Compound, Space group, Case, Theory, Remark, Ionization energy [eV]
O4WZn2(001) surface, C2/c, 8.7 Å film, r²SCAN, "doubtful: the cells may differ in a second way, such as a distortion that only some of them made, so their differences needn't come from the stated change", 5.33
F4In2Pb, -, 2D sheet, r²SCAN, -, 5.53
Sc2Se3, P21/m, "(010) surface, 3.8 Å film", DFT-LDA, -, 6.33
CsS2Sc(11-20) surface, P63/mmc, 7.7 Å film, r²SCAN, -, 4.37
Ba2Cl2PTl(11-20) surface, P-6m2, 6.7 Å film, WC, -, 2.73
InGa3N2As2, R3m, "(11-20) surface, 3.6 Å film", DFT-LDA, -, 5.49
Ag2Ba2S2Se(001) surface, C2/m, 17.8 Å film, r²SCAN+SOC, -, 4.43
titanium dichloride, C2/m, "2D sheet, 1 layer", HSEsol, -, 5.23
K2NaGaAs2, -, "(010) film, about 7 Å thick, with Cs for the outermost K", vdW-DF-cx, -, 1.12
CaZnO2, P3121, "(10-10) surface, 15.7 Å film", HISS, -, 6.06
PbSnS2, C2/m, "(010) surface, 6.2 Å film", DFT-LDA, -, 4.44
AlAs4Ga4Sb(11-20) surface, R3m, 4.1 Å film, optPBE-vdW, -, 5.35
zirconium oxide(010) surface, C2/m, 11.8 Å film, r²SCAN, -, 6.73
ordered Sn0.5Ge0.5Se, P21/m, "2D sheet, 1 layer", vdW-DF-C09, -, 4.72
BrF2NaSn(010) surface, P21/m, 4.0 Å film, HSE, -, 6.58
ordered SnS1.5Se0.5, Cm, "2D sheet, 1 layer", r²SCAN+D3(BJ), doubtful, 6.74
ordered Mg0.4Cd0.6Te(11-20) surface, R3m, 4.6 Å film, GGA-PBEsol, -, 5.61
Mg2O8Si3(110) surface, C2/m, 9.4 Å film, GGA-PBEsol, -, 7.22
LaSO, Cmce, "(110) surface, 8.0 Å film", HSE06@PBE, -, 4.38
platinum(IV) sulfide, -, "neutral Pt_S in a sheet, 36-atom cell", r²SCAN, doubtful, 6.39
CoCs3H6(110) surface, Fm-3m, 12.4 Å film, GGA-PBEsol, -, 2.33
Na2BaSiSe4, I-42m, "(100) surface, 7.4 Å film", GGA-PBEsol, -, 5.87
Al3RhS6(11-20) surface, R-3, 6.0 Å film, r²SCAN, -, 6.13
YSeO3F, P21/m, "(010) surface, 7.0 Å film", HISS, -, 8.06
Al2GaP2Sb(100) surface, I-4m2, 4.0 Å film, r²SCAN+SOC, -, 5.02
Li2YO6I, R-3, "(11-20) surface, 10.3 Å film", HSE, -, 7.61
thortveitite-type Sc2Ge2O7, C2/m, "(110) surface, 10.3 Å film", GGA-PBEsol, -, 7.37
LaBiO3, Pnma, "(100) surface, 9.7 Å film", HSE, -, 5.92
LiH2N, C2/c, "sheet, 2 layers", HISS, -, 5.73
In3NP2(110) surface, Cmc21, 3.8 Å film, GGA-PBEsol, -, 5.52
KIBr2, R-3m, "(10-10) surface, 9.1 Å film", HISS, -, 7.16
ordered Cs0.2Rb0.8F(100) surface, C2/m, 11.6 Å film, optPBE-vdW, -, 5.34